WMoGe2Si2 (C2/m) by DFT-PBEsol => shortest Mo nearest-neighbour distance 2.660 Å, longest Mo bond length in the first coordination shell 2.679 Å
Mo3CrN4 (P2/m) by DFT-PBEsol (remark: doubtful) => shortest Mo nearest-neighbour distance 2.104 Å, longest Mo bond length in the first coordination shell 2.187 Å